r²SCAN+rVV10//rev-vdW-DF2 run on surface reaction H2O_ads + F_ads → HF_ads + OH_ads on Al-terminated θ-CuAl2(001) (remark: not checked against measurements) finished: energy change of the surface reaction, each species adsorbed on its own = 0.49 eV
optB88-vdW//rev-vdW-DF2 run on CHCCHC* → 2 CHC* on O-precovered Ru(0001) (3.9 O/nm²), slab cell with a surface area of 1.02 nm² (remark: not checked against measurements) finished: energy change of the surface reaction, each species adsorbed on its own = 0.57 eV